Calculations on an O atom (bonded to 2 In and 1 Ga; 3.59 Å from the defect) at interstitial H (charge +1; as a hydroxyl; nearest metals In at 2.5 Å, In at 2.7 Å, Ga at 2.7 Å, Ga at 2.9 Å and In at 3.1 Å) in InGaZnO<sub>4</sub> in the amorphous state with LAK on r2SCAN geometries (remark: such values missed their lab check; a learned potential made the glass) yield a C_Q(¹⁷O) of 5.15 MHz.